Computed values

Within r2SCAN+rVV10, BiRb4F in Cmcm is found to have a first-neighbor distance r(Rb–F) of 2.69 Å and a first-neighbor distance r(Rb–Bi) of 3.80 Å.

Within r2SCAN, Sn3Au2Ba2 in Cmcm is found to have a first-neighbor distance r(Sn–Sn) of 2.79 Å, a first-neighbor distance r(Au–Sn) of 2.84 Å and a first-neighbor distance r(Ba–Sn) of 3.43 Å.